Calculated properties

1. Mg<sub>4</sub>IrCu intermetallic (I422, tetragonal), at 10 GPa: vdW-DF-cx average DOS within approximately ±0.2 eV of the Fermi level 0.209 states/eV per atom
2. Ti<sub>2</sub>SnS<sub>2</sub>Se<sub>4</sub> (P3m1, trigonal), on the lattice of Hf2SnS2Se4: HSE06+D3(BJ) theoretical band gap 0.65 eV
3. InGaTe<sub>2</sub>S (Cm, monoclinic): MACE-MPA-0+D3(BJ) (machine-learned potential) volume 28.2 Å^3/atom
4. MgMo<sub>2</sub>Si<sub>2</sub> (magnesium molybdenum silicide) (P4/mbm, tetragonal): HSE (remark: without LO-TO splitting) maximum zone-center phonon frequency (no LO-TO splitting) 548 cm^-1
5. Pb<sub>2</sub>AlTaO<sub>6</sub> (lead aluminum tantalum oxide) (Fm-3m, cubic), at 1.5 GPa: GAM theoretical band gap 2.94 eV
6. AlB2-type yttrium disilicide, +1.2% shear strain between [0001] and [1-100]: GGA-PBEsol wavenumber of the lowest-lying optical phonon at the Brillouin zone centre (negative if imaginary) 140.0 cm^-1
7. Pd<sub>8</sub>Te (palladium telluride) (I4/mmm, tetragonal), +1% uniaxial strain along [001]: HSE volume 15.5 Å^3/atom
8. Li<sub>2</sub>BiSbS<sub>4</sub> (P2/m, monoclinic): GGA-PBEsol bulk modulus K 48 GPa
9. Y<sub>2</sub>PdAg intermetallic (P4/mmm, tetragonal), -1% biaxial strain in the (110) plane: optPBE-vdW (remark: without LO-TO splitting) maximum zone-center phonon frequency (no LO-TO splitting) 169 cm^-1
10. AgSbSe (Pnma, orthorhombic): r²SCAN volume 29.5 Å^3/atom
11. BeCdSn<sub>2</sub>Bi<sub>4</sub> intermetallic (I-4, tetragonal): r2SCAN+rVV10+SOC average DOS within approximately ±0.2 eV of the Fermi level 0.115 states/eV per atom
12. Cd<sub>3</sub>S<sub>2</sub>Se (R3m, rhombohedral): r²SCAN volume 26.5 Å^3/atom
13. Y<sub>6</sub>Zn<sub>3</sub>AlGa<sub>2</sub> intermetallic (Immm, orthorhombic), +3.6% uniaxial strain along [001]: HISS theoretical band gap 0.00 eV
14. GaAl<sub>3</sub>PAs<sub>3</sub> (Amm2, orthorhombic), +3% biaxial strain in the (001) plane: PET-OMat-S (machine-learned potential) elastic strain energy 13.44 meV per atom, direction-averaged in-plane stress σ<sub>ip</sub> (positive for tension) 3.043 GPa
15. In2Al5N4As3 (Cm): MACE-MPA-0 (machine-learned potential) (remark: doubtful: it relaxed to a cell whose proportions differ from the given one's by over 8%) Hill shear modulus 37.93 GPa, isotropic Young's modulus in the Voigt–Reuss–Hill (VRH) scheme 101.4 GPa, VRH Poisson's ratio 0.337, Vickers hardness predicted by an empirical model 5.728 GPa, longitudinal wave velocity of the polycrystalline aggregate 5.719 km/s, v<sub>t</sub> (polycrystal) 2.839 km/s
16. Ti2VAu (P42/mmc): PET-MAD-S 1.6 (machine-learned potential) volume 15.7 Å^3/atom